Calculations on a parallel bilayer of CaI2 with its upper layer shifted 5/6 of the cell's long diagonal from AbC CaB stacking (sites lettered from the bottom, anions upper-case, AbC AbC at 1/3) with r²SCAN+rVV10 (remark: not checked against measurements) yield a ΔE$_{stack}$ vs. AbC AbC of 47.45 meV per unit cell and an interlayer distance between facing atomic planes of 3.946 Å.
Calculations on a PtSe$_{2}$-supported PtSSe layer (S-Pt-Se upward) in AbC CaB registry (stacking written from the bottom layer up, anion sites capitalized, lattice mismatch fully accommodated by strain) with r²SCAN+rVV10 (remark: not checked against measurements) yield a ΔE$_{stack}$ vs. AbC AbC of 118.07 meV per unit cell, an interlayer distance between facing atomic planes of 3.726 Å and an electrostatic potential step Δφ across the slab (vacuum above minus below) of 633.7 mV.
With r²SCAN+rVV10, we obtain for a parallel bilayer of CdI2-type CaBr2 with its upper layer shifted 5/6 of the cell's long diagonal from AbC CaB stacking (sites lettered from the bottom, anions upper-case, AbC AbC at 1/3) (remark: not checked against measurements) a ΔE$_{stack}$ vs. AbC AbC of 40.61 meV per unit cell and an interlayer distance between facing atomic planes of 3.618 Å.
With optB86b-vdW, we obtain for the PtSSe-on-PtS$_{2}$ bilayer with the PtSSe layer ordered S-Pt-Se upward, in the intermediate stacking midway between AbC AbC and AbC BcA (stacking written from the bottom layer up, anion sites capitalized, lattice mismatch fully accommodated by strain) (remark: not checked against measurements; sensitive to the choice of valence shells) a ΔE$_{stack}$ vs. AbC AbC of 64.90 meV per unit cell and an interlayer distance between facing atomic planes of 2.943 Å.
Calculations on the ZrSSe-on-ZrSe$_{2}$ bilayer with the ZrSSe layer ordered S-Zr-Se upward, in the intermediate stacking midway between AbC AbC and AbC BcA (stacking written from the bottom layer up, anion sites capitalized, lattice mismatch fully accommodated by strain) with rev-vdW-DF2 (remark: not checked against measurements; sensitive to the choice of valence shells) yield a ΔE$_{stack}$ vs. AbC AbC of 30.18 meV per unit cell and an interlayer distance between facing atomic planes of 3.110 Å.
Calculations on a ZrS$_{2}$-supported PtSSe layer (Se-Pt-S upward) in AbC CaB registry (stacking written from the bottom layer up, anion sites capitalized, lattice mismatch fully accommodated by strain) with LDA (remark: not checked against measurements) yield a ΔE$_{stack}$ vs. AbC AbC of 93.74 meV per unit cell, an interlayer distance between facing atomic planes of 3.471 Å and an electrostatic potential step Δφ across the slab (vacuum above minus below) of -435.3 mV.
Calculations on a PtSe$_{2}$-supported SnSSe layer (S-Sn-Se bottom to top) in AbC BcA registry (stacking written from the bottom layer up, anion sites capitalized, lattice mismatch fully accommodated by strain) with optB86b-vdW (remark: not checked against measurements; sensitive to the choice of valence shells) yield a ΔE$_{stack}$ vs. AbC AbC of 12.33 meV per unit cell and an interlayer distance between facing atomic planes of 2.887 Å.
With HSE06-D3(BJ) on r²SCAN+rVV10 geometries, we obtain for a bilayer of SnSSe (Se-Sn-S from the bottom) on HfSe2 midway between AbC AbC and AbC BcA stacking (sites lettered from the bottom, anions in capitals, strained to a common lattice) (remark: not checked against measurements; sensitive to the layer spacing, which this method didn't relax) a ΔE$_{stack}$ vs. AbC AbC of 33.59 meV per unit cell.
Calculations on a parallel bilayer of CdBr2 with its upper layer shifted 5/6 of the cell's long diagonal from AbC CaB stacking (sites lettered from the bottom, anions upper-case, AbC AbC at 1/3) with r²SCAN+rVV10 (remark: not checked against measurements) yield a ΔE$_{stack}$ vs. AbC AbC of 39.70 meV per unit cell and an interlayer distance between facing atomic planes of 3.585 Å.
With r²SCAN+rVV10, we obtain for a parallel bilayer of CdI2-type ZnBr2 on ZrS2 with its upper layer shifted 5/12 of the cell's long diagonal from AbC CaB stacking (commensurate cell strained to a common lattice, A/B/C lettering from the lowest plane up, upper case for anions, AbC AbC at a shift of 1/3) (remark: not checked against measurements) a ΔE$_{stack}$ vs. AbC AbC of 7.96 meV per unit cell, an interlayer distance between facing atomic planes of 3.208 Å and an electrostatic potential step Δφ across the slab (vacuum above minus below) of 86.9 mV.
With r²SCAN+rVV10, we obtain for a SnS$_{2}$-supported ZrSSe layer (Se-Zr-S bottom to top) in AbC BcA registry (stacking written from the bottom layer up, anion sites capitalized, lattice mismatch fully accommodated by strain) (remark: not checked against measurements) a ΔE$_{stack}$ vs. AbC AbC of 13.27 meV per unit cell, an interlayer distance between facing atomic planes of 3.148 Å, an electrostatic potential step Δφ across the slab (vacuum above minus below) of 102.3 mV, an interlayer shear mode (SM) frequency for rigid layers of 15.0 1/cm, an out-of-plane rigid-layer mode frequency of 33.2 1/cm and an electron transfer from the bottom layer to the top layer of -1.95 ×10¹² cm⁻².
Calculations on a bilayer of ZrSSe (S-Zr-Se from the bottom) in AbC CaB stacking (stacking sequence read from the bottom up, capital letters denote anions) with r²SCAN+rVV10 (remark: not checked against measurements) yield a ΔE$_{stack}$ vs. AbC AbC of 78.66 meV per unit cell, an interlayer distance between facing atomic planes of 3.634 Å and an electrostatic potential step Δφ across the slab (vacuum above minus below) of -147.2 mV.
Calculations on a SnS$_{2}$-supported SnSSe layer (Se-Sn-S bottom to top) in AbC BcA registry (stacking written from the bottom layer up, anion sites capitalized, lattice mismatch fully accommodated by strain) with optB86b-vdW (remark: not checked against measurements; sensitive to the choice of valence shells) yield a ΔE$_{stack}$ vs. AbC AbC of 18.89 meV per unit cell and an interlayer distance between facing atomic planes of 3.106 Å.
With HSE06-D3(BJ) on r²SCAN+rVV10 geometries, we obtain for a parallel bilayer of MgCl2 on HfS2 in AbC BcA stacking (sites lettered from the bottom, anions in capitals, strained to a common lattice) (remark: not checked against measurements; sensitive to the layer spacing, which this method didn't relax) a ΔE$_{stack}$ vs. AbC AbC of 9.93 meV per unit cell.
With r²SCAN+rVV10, we obtain for a parallel bilayer of CdCl2 on ZrSe2 with its upper layer shifted 1/6 of the cell's long diagonal from AbC CaB stacking (commensurate cell strained to a common lattice, A/B/C lettering from the lowest plane up, upper case for anions, AbC AbC at a shift of 1/3) (remark: not checked against measurements) a ΔE$_{stack}$ vs. AbC AbC of 42.84 meV per unit cell, an interlayer distance between facing atomic planes of 3.449 Å and an electrostatic potential step Δφ across the slab (vacuum above minus below) of 76.0 mV.